Calculated properties

As$_{2}$PY$_{3}$ (Fddd) was studied in r2SCAN, where its mean Bader charge on yttrium atoms equals 1.84 e, its mean Bader charge on arsenic atoms equals -1.82 e and its mean Bader charge on phosphorus atoms equals -1.89 e.
Within r2SCAN shifted to the HSE06 gap, GeHgO6Te (P312, trigonal) is found to have a refractive index for 589 nm light polarised normal to the c axis of 2.06 and a c-axis refractive index at 589 nm of 2.05.
Within r2SCAN+U, ι-Ce$_{7}$O$_{12}$ is found to have a mean Bader charge on cerium atoms of 2.26 e and a mean Bader charge on oxygen atoms of -1.32 e.
Pd2Pt3Ag (P4/mmm) was studied in r2SCAN, where its Pd 4d projected DOS at the Fermi level (states/eV per Pd atom) equals 1.24, its Pt 5d projected DOS at the Fermi level (states/eV per Pt atom) equals 1.23 and its Ag 4d projected DOS at the Fermi level (states/eV per Ag atom) equals 0.13.
GaLaRh$_{2}$Si (I4mm) was studied in r2SCAN, where its number of electrons in occupied 4s states per Ga atom equals 1.2, its Ga 4s-band center vs. E$_{F}$ (occupied states) equals -6.83 eV, its number of electrons in occupied 4p states per Ga atom equals 2.1, its Ga 4p-band center vs. E$_{F}$ (occupied states) equals -2.87 eV, its number of electrons in occupied 3p states per Si atom equals 2.7 and its Si 3p-band center vs. E$_{F}$ (occupied states) equals -3.56 eV.
Within r2SCAN, B2 OsSi is found to have an unscreened Drude plasma frequency ħω_p of 6.17 eV, a ħω of the lowest plasmon of 1.58 eV, an optical transparency window width ΔE above the plasmon of 0.00 eV, an opaque-surface solar absorptance α$_{sol}$ of 47 %, a T$_{vis}$ of a 10 nm film of 47 % and an average imaginary part of the interband relative permittivity (800–2500 nm) of 6.7.
Within r2SCAN+rVV10, RbPaAt6 (C2/m) is found to have a heat of formation of -0.9 eV atom⁻¹.
Within r2SCAN, Mg$_{2}$Pd$_{3}$Sn (R-3m) is found to have an absorptive part of the interband relative permittivity at 0.5 eV of 73, an absorptive part of the interband relative permittivity at 0.75 eV of 61, an absorptive part of the interband relative permittivity at 1 eV of 43, an absorptive part of the interband relative permittivity at 1.25 eV of 42, an absorptive part of the interband relative permittivity at 1.5 eV of 29 and an absorptive part of the interband relative permittivity at 2 eV of 16.
Within r2SCAN, Y11Si10 (I4/mmm) is found to have a mean Bader charge on yttrium atoms of 1.57 e and a mean Bader charge on silicon atoms of -1.73 e.
Within r2SCAN, Ca2Zn7 (R-3m) is found to have a reflectance at a wavelength of 450 nm of 64 %, a reflectance at a wavelength of 550 nm of 62 %, a reflectance at a wavelength of 633 nm of 70 % and a reflectance at a wavelength of 650 nm of 71 %.
Within r2SCAN+U, CrO$_{4}$Sr$_{2}$ (P2$_{1}$/c) is found to have a maximum spin moment within an atomic sphere of 1.47 μB and an energy by which the best altermagnetic configuration is favored over the best non-altermagnetic one of -1.2 meV per magnetic atom.
Cs3Pu2Br7 (Cmmm) was studied in r2SCAN+rVV10, where its heat of formation equals -1.9 eV atom⁻¹.
Within r2SCAN+rVV10, AuAlSe2 (P42/m) is found to have an energy separation between the two highest valence bands of 0.33 eV.
Within r2SCAN, La8PtAu2 (C2/m) is found to have an absorptive part of the interband relative permittivity at 0.5 eV of 93, an absorptive part of the interband relative permittivity at 0.75 eV of 62, an absorptive part of the interband relative permittivity at 1 eV of 48, an absorptive part of the interband relative permittivity at 1.25 eV of 42, an absorptive part of the interband relative permittivity at 1.5 eV of 34 and an absorptive part of the interband relative permittivity at 2 eV of 22.
Within r2SCAN+U, AsNi$_{3}$O$_{8}$V (C2/m) is found to have an electron effective mass m$_{n}$* (density of states) of 14 mₑ, an effective density of states for electrons at room temperature of 1.3e+21 per cm³, an energy distance to the next-lowest conduction band with the same spin orientation of 0.00 eV, an effective mass of a hole (m*$_{h}$) of 4.6 mₑ, a density-of-states mass m$_{d}$* for holes of 5.4 mₑ and a VB effective density of states at room temperature of 3.2e+20 per cm³.
InScSn (Cmcm) was studied in r2SCAN, where its lightness (L*) equals 81, its a* coordinate in CIELAB color space equals 1, its b* coordinate in CIELAB colour space equals 1 and its C*$_{ab}$ equals 2.